Q: What does r2SCAN give for ScInN (R-3m)?
A: The formation energy is -1.06 eV per atom.

Q: What does PBEsol give for monoclinic KNaIn₂I₄ (P2/m)?
A: The formation energy is -1.01 eV per atom.

Q: What does r2SCAN give for tetragonal LaIr₂Al₂ (I4/mmm)?
A: The formation energy is -0.91 eV per atom.

Task: estimate the rMS-RPBEl result for monoclinic Cu₂ZnSiSTe₃ (Cm).
Answer: formation energy -0.19 eV per atom

Q: What does PBEsol give for hexagonal Pt₆Ge₂Si (P6̄2m)?
A: The formation energy is -0.49 eV per atom.

Task: estimate the r2SCAN result for rhombohedral Ba₂AuAs (R3̄m).
Answer: formation energy -1.11 eV per atom

Task: estimate the HSE06 result for tetragonal FeNi₂ZnN (P4/mmm).
Answer: formation energy -0.20 eV per atom

Q: What does mBEEF give for tetragonal Zr₂TiNi (P4mm)?
A: The formation energy is -0.20 eV per atom.

Task: estimate the r2SCAN+SOC result for cubic BaCaAuAg (F4̄3m).
Answer: formation energy -0.46 eV per atom

Q: What does PBEsol give for TiNbAl2 (Fm-3m)?
A: The formation energy is -0.15 eV per atom.

Q: What does PBEsol+D3(BJ) give for orthorhombic InS (Pnnm) (remark: doubtful: it includes the strain energy of another functional's geometry)?
A: The formation energy is -0.66 eV per atom.
In experiments on it, the formation enthalpy is -138.1 kJ/mol (298.15 K).

Q: What does r2SCAN+SOC give for tetragonal Au₃P₂ (P4̄m2)?
A: The formation energy is 0.27 eV per atom.

Task: estimate the PBEsol result for trigonal Ga₂AlBN₄ (P3m1).
Answer: formation energy -0.73 eV per atom

Task: estimate the PBEsol result for Ta3Fe3Ni3AlGa2 (Imm2).
Answer: formation energy -0.33 eV per atom

Q: What does PBEsol give for triclinic ZnCd₂Al₂Se₆ (P1)?
A: The formation energy is -0.68 eV per atom.

Q: What does PBEsol give for Gd2MnCo2 (Immm)?
A: The formation energy is -0.12 eV per atom.

Task: estimate the r2SCAN result for rhombohedral NaBiSeTe (R3m).
Answer: formation energy -0.75 eV per atom

Task: estimate the PBEsol result for orthorhombic ScInZr₂N₄ (Cmmm).
Answer: formation energy -1.35 eV per atom

Q: What does PBEsol give for tetragonal Ba₄CdTe₅ (I4/mmm)?
A: The formation energy is -1.40 eV per atom.

Q: What does r2SCAN give for hexagonal MgPd₂Ga (P6₃/mmc)?
A: The formation energy is -0.64 eV per atom.

Q: What does PBEsol give for tetragonal SbSO (I4/mmm)?
A: The formation energy is -0.75 eV per atom.

Task: estimate the PBEsol result for cubic CaCu₄Tl (F4̄3m).
Answer: formation energy -0.11 eV per atom

Task: estimate the LDA result for orthorhombic TaVGe₂Si₂ (Amm2).
Answer: formation energy -0.31 eV per atom

Q: What does r2SCAN give for tetragonal Zr₂MoIn (P4/mmm)?
A: The formation energy is -0.29 eV per atom.